{"compound": "H2HfSe", "space_group": "R3m", "method": "MACE-MPA-0 (machine-learned potential)", "remark": "without LO-TO splitting", "highest optical phonon frequency at Γ [cm⁻¹]": 1226}